r2SCAN+rVV10 gives BrClGeLa2 [#156] a m_e* (DOS) of 1.2 m0, a conduction-band effective DOS at 300 K of 3.2e+19 cm⁻³, an energy separation to the next conduction band of 1.64 eV, an effective hole mass of 2.0 m0, a m*_DOS,h of 4.8 m0 and a N_v at 300 K of 2.7e+20 cm⁻³.
r2SCAN gives Ca8Rh2Sn [#12] a position of the reflectivity dip of 460 nm and a dip reflectance of 42 %.